Calculated properties

[r2SCAN meta-GGA] cubic silver oxide AgO (Pm3̄n): ΔEf = -0.1 eV/atom; vs measured: Ag2O2 (P21/c): formation enthalpy = -5.8 kcal/mol (298 K)